{"compound": "BaCaV2O7", "space_group": "Pnma", "system": "(100) surface plane, O termination above Ba, from the bulk band edges", "method": "r²SCAN", "valence band maximum below the vacuum level [eV]": 6.76}
{"compound": "Bi4Sb3Te", "space_group": "Pm", "system": "(100) surface, ending in 2 Bi over 2 Sb", "method": "r²SCAN+rVV10", "work function φ [eV]": 3.91}
{"compound": "Ti8ON7", "space_group": "Fm-3m", "system": "Te at infinite dilution", "method": "r²SCAN", "remark": "it replaces O; with a chemical potential of -4.64 eV for the replaced atom", "solution energy relative to the elemental solute [eV]": 7.01}
{"compound": "InSbS3", "space_group": "Pnma", "system": "In vacancy, in the growth that favours it most", "method": "r²SCAN+rVV10 with HSE06 band edges", "remark": "further charges may be stable", "ΔEf(q = +3) with the Fermi energy at the VBM [eV]": -0.81, "ΔEf(q = +2) with the Fermi energy at the VBM [eV]": -0.07, "ΔEf(q = +1) with the Fermi energy at the VBM [eV]": 0.44, "ΔEf(q = 0) with the Fermi energy at the VBM [eV]": 2.37, "ΔEf(q = -1) with the Fermi energy at the VBM [eV]": 2.93, "ΔEf(q = -2) with the Fermi energy at the VBM [eV]": 4.41}